{"formula": "wurtzite GaN", "case": "S(N)-Mn(Ga), charge 0, spin 5/2, about Cs symmetry, nucleus: Ga with 4 N at 1.91 to 1.96 Å, 3.02 Å from the atom with the most spin, mean of 2 alike", "xc": "r2SCAN on HSE06 geometries", "CQ(⁶⁹Ga) [MHz]": -8.12, "spin density integrated over the atom's Voronoi cell [electrons]": 0.011}
{"formula": "β-Ga2O3", "case": "vanadium replacing Ga, charge 0, spin 1, on the Ga site with 6 O at a mean 2.00 Å, about Cs symmetry, nucleus: Ga with 6 O at 1.94 to 2.08 Å, 3.11 Å from the atom with the most spin, mean of 2 alike", "xc": "r2SCAN on HSE06 geometries", "CQ(⁶⁹Ga) [MHz]": 10.6, "spin density integrated over the atom's Voronoi cell [electrons]": 0.003}